r2SCAN+rVV10 gives an isolated Al adatom at a close-packed step of the Al(100) surface a distance to the nearest Al atom (at the step's foot) of 2.71 Å and a magnitude of its Hirshfeld spin moment (at the step's foot) of 0.00 μB.